| Compound | Space group | System | Method | Remark | Result |
|---|---|---|---|---|---|
| tetragonal NaTaN2 | I-42d, no. 122 | - | DD-r2SCANH | - | theoretical minimum vertical band gap 4.282 eV |
| rhombohedral InNiF6 | R-3, no. 148 | under uniaxial strain of +3% in the [0001] direction | N12 | - | total magnetic moment per atom 0.12 Bohr magnetons per atom |
| orthorhombic ordered TiTaSi0.25Ge0.75 | Amm2, no. 38 | -1.2% (100) biaxial strain | DFT-PBEsol | - | density of states N(E) averaged over approximately E_F ± 0.4 eV 0.599 states/eV per atom; E_strained − E_unstrained 5.936 meV/atom; mean in-plane normal stress in the tension-positive convention -4.902 GPa |
| orthorhombic CrReFeAl | Pmmm, no. 47 | - | AM05 | - | density of states N(E) averaged over approximately E_F ± 0.4 eV 1.015 states/eV per atom |
| hexagonal HfTiCSb | P-6m2, no. 187 | - | PET-OMat-S (machine-learned potential) | without LO-TO splitting | highest optical phonon frequency at Γ 560 1/cm |
| orthorhombic Sc2Ni2Pb | Immm, no. 71 | - | DFT-PBEsol | - | density of states N(E) averaged over approximately E_F ± 0.2 eV 0.609 states/eV per atom; Voigt–Reuss–Hill shear modulus 25.18 GPa; VRH-averaged elastic modulus E 70.05 GPa; Hill-averaged Poisson ratio 0.391; speed of sound (longitudinal, polycrystalline) 4.200 km s⁻¹; isotropic aggregate V_S 1.776 km s⁻¹ |
| chalcopyrite CuTlTe2 | - | - | DFT (LDA) | - | density of states N(E) averaged over approximately E_F ± 0.2 eV 0.111 states/eV per atom |
| tetragonal Cr2Zn | I4/mmm, no. 139 | - | DFT (r2SCAN) | not the ground state; doubtful | heat of formation 0.34 eV/atom |
| MgZnTe2 | I-42d | +1% biaxial strain in the (110) plane | SG4 | - | E_strained − E_unstrained 1.224 meV/atom; mean in-plane normal stress in the tension-positive convention 0.680 GPa |
| InAl4P4Sb | R3m | -3% uniaxial strain along [11-20] | DFT (LDA) | - | V/N 22.1 A^3/atom |
| tetragonal YCo2NiB | P4/mmm, no. 123 | - | PET-OMat-S (machine-learned potential) | - | heat of formation -0.35 eV/atom |
| monoclinic HfZr2N | C2, no. 5 | - | MACE-MPA-0 (machine-learned potential) | - | min. optical phonon freq. at Γ (imag. as negative) 77.43 1/cm |